Computed values

crystal, symmetry, method, remark, energy relative to the composition-weighted average of NaNb2O5 and LiNb2O5 in their Cmmm forms [meV/atom]
Nb4LiNaO10, C2/m, r2SCAN, doubtful: it includes the strain energy of another functional's geometry, 0.021